First-principles data

compound & theory & remark & result \\
\hline
Ti2AlN(0001)/NdPt2(110) & r2SCAN+rVV10 & - & W_sep 4.20 J m⁻²; minimum atom–atom distance between film and substrate 2.39 Å; CPD 1.24 eV \\
P-3m1 SiTe2(01-11) on I4/mmm BaO2(001) & r2SCAN+rVV10 & this method failed a lab check: work of separation & W_sep 0.33 J m⁻² \\